Computed values

transition-state theory on HSE06-D3(BJ)//r2SCAN+rVV10 gives the reaction [C4H9S]* + Ru(tmm)(CO)3 → [C4H9S]Ru(tmm)(CO)2* + CO (Ru(tmm)(CO)3 = tricarbonyl(trimethylenemethane)ruthenium) at a full inhibitor layer of butanethiol (bound by BuSH → C4H9S* + H*; 0.8 per nm²) on bare amorphous HfO2 (1.19 nm² cell, gas at 10 Pa) (remark: not checked against measurements; an unconfirmed saddle; one patch of a glass that a learned potential made; with estimated vibrations) a log10(r_net / s⁻¹) per site at 150 °C, competing reactions neglected of -8.7, a log10(r_net / s⁻¹) per site at 250 °C, competing reactions neglected of -6.0 and a log10(r_net / s⁻¹) per site at 350 °C, competing reactions neglected of -5.0.
transition-state theory on optB88-vdW//r2SCAN+rVV10 predicts that the reaction Ru(EtCp)2 → C14H17Ru* + H* (by C-H scission; Ru(EtCp)2 = bis(ethylcyclopentadienyl)ruthenium) at a full inhibitor layer of thiophene (bound by thiophene → C4H3S* + ½ H2; 4.7 per nm²) on clean copper (111) surface (in-plane cell area 1.48 nm², pressure of the gas 10 Pa) (remark: not checked against measurements; a higher saddle may lie on the way; an unconfirmed saddle; the inhibitors move aside, over an unknown barrier; with estimated vibrations) has an Arrhenius activation energy referenced to the adsorbed state at 250 °C of 2.76 eV, a log10 k_fwd (k_fwd in s⁻¹, adsorbed reactant) at 250 °C of -12.8, a log10(k_−1/s⁻¹) for the reverse step at 250 °C of 5.4 and a log10 γ (γ = reaction probability per collision) at 250 °C of -23.3.
optB88-vdW//r2SCAN+rVV10 predicts that the reaction O-[C3H9Si]* + AlHMe2 → O-AlHMe* + [C3H9Si]Me (AlHMe2 = hydridodimethylaluminium) at a full inhibitor layer of (dimethylamino)trimethylsilane (bound by SiMe3(NMe2) + H* → SiC3H9* + C2H7N; 0.7 per nm²) on methyl-terminated amorphous SiO2 with residual OH (2.8 Si-CH3 and 1.4 OH per nm²), a model of SiOCH (cell footprint 1.45 nm²) (remark: not checked against measurements; one patch of a glass that a learned potential made; the slab may have a lower form) has an energy of the transition state with respect to the separated reactants of 0.43 eV, a barrier height measured from the adsorbed state of 1.35 eV, an E(adsorbed products) − E(separated reactants) of -0.83 eV and a reaction energy from the separated reactants to the separated products of -0.35 eV.
optB88-vdW//r2SCAN+rVV10 gives the reaction Ta(NtBu)(NMe2)3 → Ta(NtBu)(NMe2)2* + NMe2* (Ta(NtBu)(NMe2)3 = (tert-butylimido)tris(dimethylamido)tantalum) at a full inhibitor layer of aniline (bound by aniline → C6H6N* + ½ H2; 2.6 per nm²) on bare Mo(110) (1.54 nm² cell) (remark: not checked against measurements; from a constrained structure, not a true saddle) an energy of the transition state with respect to the separated reactants of 2.55 eV, a barrier height measured from the adsorbed state of 3.67 eV and a ΔETS = ETS(with inhibitor) − ETS(without inhibitor), best site on each surface of 6.00 eV.
rev-vdW-DF2//r2SCAN+rVV10 gives the reaction Ru(EtCp)2 → C14H17Ru* + H* (by C-H scission; Ru(EtCp)2 = bis(ethylcyclopentadienyl)ruthenium) at a full inhibitor layer of phenylphosphonic acid (bound by PhPO3H2 → PC6H6O3* + ½ H2; 1.9 per nm²), less one molecule per cell, on bare Ru(0001) (1.57 nm² cell) (remark: not checked against measurements) an energy of the transition state with respect to the separated reactants of -0.99 eV, a barrier height measured from the adsorbed state of 0.08 eV, a ΔETS = ETS(with inhibitor) − ETS(without inhibitor), best site on each surface of 0.85 eV and an E(adsorbed products) − E(separated reactants) of -1.70 eV.
transition-state theory on rev-vdW-DF2//r2SCAN+rVV10 predicts that the reaction Ru(acac)2(CO)2 → C12H13O6Ru* + H* (by C-H scission, with the H going to the surface's N; Ru(acac)2(CO)2 = bis(acetylacetonato)dicarbonylruthenium) at a full inhibitor layer of aniline (bound by aniline → C6H6N* + ½ H2; 4.5 per nm²), less one molecule per cell, on bare TiN(100) (1.78 nm² cell, gas at 10 Pa) (remark: not checked against measurements; an unconfirmed saddle; with estimated vibrations) has a log10 k_fwd (k_fwd in s⁻¹, adsorbed reactant) at 250 °C of -7.1.
r2SCAN+rVV10 gives (cyclopentadienyl)trimethoxohafnium adsorbed on a full inhibitor layer of butanethiol (bound by BuSH → C4H9S* + ½ H2; 6.1 per nm²) on bare W(110) (1.48 nm² cell) (remark: not checked against measurements) a molecular adsorption energy (negative if bound) of -0.45 eV.
transition-state theory on optB88-vdW//r2SCAN+rVV10 gives the reaction O-H* + MoO2Cl2 → O-MoO2Cl* + HCl on Si0.5Ge0.5(100) whose mixed Si-Ge dimers bear OH on Si and H on Ge, on alternating sides of the row (in-plane cell area 1.22 nm², pressure of the gas 10 Pa) (remark: r2SCAN+rVV10 missed its lab check on sticking probabilities; a lower, reacted state exists; one random arrangement of the alloy) a log10(r_net / s⁻¹) per site at 150 °C, competing reactions neglected of 3.2, a log10(r_net / s⁻¹) per site at 250 °C, competing reactions neglected of 2.4, a log10(r_net / s⁻¹) per site at 350 °C, competing reactions neglected of 1.9 and a log10(r_net / s⁻¹) per site at 450 °C, competing reactions neglected of 1.5.